- Al4BiP2Sb (Pmm2): DFT-LDA calculated smallest direct gap 0.224 eV
- CoCu2Ni (Pmm2): DFT-LDA magnetic moment 0.50 μB per atom
- BiO2SbTe2 (Cmmm): GGA-PBE longest distance from O to its first shell of neighbours 2.302 Å
- moissanite-6H (CSi), initial symmetry P63mc: HSE06 hybrid DFT calculated band gap 2.93 eV; vs experiment: band gap 2.86 eV (α (mainly 6H), 298 K)
- CdK4P2 (R-3m), fixed K4ZnP2 cell: GGA-PBEsol (remark: doubtful) static dielectric constant 8.1
- NiV3Zr2 (R-3m): MACE-MPA-0 (machine-learned potential) formation energy -0.10 eV per atom
- Al3As2P (Imm2), at 1.5 GPa: GGA-PBEsol volume 21.7 Å³ per atom
- TaNbC2 (P-6m2): PET-OMAD-S (machine-learned potential) formation energy -0.59 eV per atom
- alpha-Si2W, biaxially strained by -1.5% in the (100) plane, cell otherwise fixed: revPBE density of states within about 0.2 eV of the Fermi level 0.084 states/eV per atom, energy relative to the unstrained cell 11.26 meV/atom, mean in-plane stress, positive in tension -9.026 GPa
- hcp Mg (P63/mmc), at 1.5 GPa: LDA (VWN) (remark: doubtful) density of states within about 0.2 eV of the Fermi level 0.371 states/eV per atom
- ordered Ta0.5Nb0.5Co3 (P4/mmm), uniaxial strain ∥ [100]: -2%: GGA-PBEsol density of states within about 0.2 eV of the Fermi level 0.995 states/eV per atom, energy relative to the unstrained cell 4.313 meV/atom, uniaxial stress, positive in tension -5.703 GPa
- Au2SnBi (P-6m2): MACE-MPA-0 (machine-learned potential) bulk modulus 68 GPa
- NiPd2PtSi2 (P-4m2), (100) biaxial strain, ε = -0.75%: GGA-PBEsol density of states within about 0.2 eV of the Fermi level 0.481 states/eV per atom, energy relative to the unstrained cell 1.306 meV/atom, mean in-plane stress, positive in tension -2.030 GPa
- Ge2SnTe3 (I4/mmm): r2SCAN meta-GGA (remark: doubtful: it includes the strain energy of another functional's geometry) formation energy -0.07 eV per atom
- GaSbSe2Te (Cm): PBE+D3(BJ) (remark: doubtful) density of states within about 0.2 eV of the Fermi level 0.184 states/eV per atom
- Mg2CdZn5O8 (Cm), +1% biaxial strain in the (001) plane: MACE-MPA-0 (machine-learned potential) energy relative to the unstrained cell 1.180 meV/atom, mean in-plane stress, positive in tension 1.463 GPa